{"compound": "Zr2VCN2", "space_group": "P3m1", "method": "PET-OMAD-S (machine-learned potential)", "remark": "without LO-TO splitting", "highest zone-center phonon [cm-1]": 630}